Simulation summary

HSE gives Ba2H2Br3Cl (space group Pm) (remark: doubtful: it includes the strain energy of another functional's geometry) a formation energy referenced to the P2/m phases of BaHBr2 and BaHCl2 of 6.711 meV atom⁻¹.